DFT results

r2SCAN+rVV10 run on Pt2Ni2SiGe3 (space group Pm), neutral platinum vacancy (next to 4 Ge, 4 Ni and 2 Si), 32-atom host supercell finished: N(E) within ~0.4 eV of EF = 0.311 states/eV per atom
r²SCAN run on Nb7MoN8 (space group Pmm2), neutral niobium vacancy (site 5 of 5), 32-atom host supercell finished: N(E) within ~0.4 eV of EF = 0.276 states/eV per atom
PBE run on Ta2Nb2AsP3 (space group C2), substitutional hafnium impurity at the niobium site (site 1 of 2), 12.5% Hf-doped finished: N(E) within ~0.4 eV of EF = 0.257 states/eV per atom
r²SCAN run on HfZrN2 (space group Pmma), W substituting for Hf, 25% W finished: N(E) within ~0.4 eV of EF = 0.325 states/eV per atom
PW91 run on CuPt-ordered GaAs0.5Sb0.5 (space group R3m) finished: N(E) within ~0.4 eV of EF = 0.046 states/eV per atom
optB88-vdW run on Sr2VReO6 (space group Fm-3m) (remark: doubtful) finished: N(E) within ~0.4 eV of EF = 0.430 states/eV per atom, maximum atom-resolved spin moment = 0.680 μB
r²SCAN run on PbGe7 (space group P3m1), substitutional aluminum impurity at the germanium site (site 1 of 7), 1/28 substitution finished: N(E) within ~0.4 eV of EF = 0.089 states/eV per atom
r²SCAN run on YPtGa3 (space group I-4m2), neutral oxygen interstitial, 25-atom host supercell finished: N(E) within ~0.4 eV of EF = 0.337 states/eV per atom
PBE run on ZrTi2O (space group Cmmm), neutral zirconium vacancy (4-fold site), 32-atom host supercell finished: N(E) within ~0.4 eV of EF = 0.834 states/eV per atom
LAK run on Pt2Ru3 (space group I4/mmm), under -0.8% of biaxial strain in the (001) plane finished: N(E) within ~0.4 eV of EF = 1.046 states/eV per atom
revTPSS run on C15 Laves phase BaPd2 (space group Fd-3m) finished: N(E) within ~0.4 eV of EF = 0.303 states/eV per atom
r²SCAN run on Sr2NbTiO6 (space group P4/mmm), neutral oxygen vacancy (next to 2 Nb), 30-atom host supercell finished: N(E) within ~0.4 eV of EF = 0.259 states/eV per atom
PBE run on BaHfCCl (space group R3m), neutral chlorine on the carbon site, 28-atom host supercell finished: N(E) within ~0.4 eV of EF = 0.379 states/eV per atom
PBE run on NbPdSi (space group Pnma) finished: N(E) within ~0.4 eV of EF = 0.584 states/eV per atom
rev-vdW-DF2 run on WHfS2Te2 (space group P-6m2) finished: N(E) within ~0.4 eV of EF = 0.412 states/eV per atom
PBEsol+SOC run on rhombohedral Bi (space group R-3m) (remark: doubtful) finished: N(E) within ~0.4 eV of EF = 0.230 states/eV per atom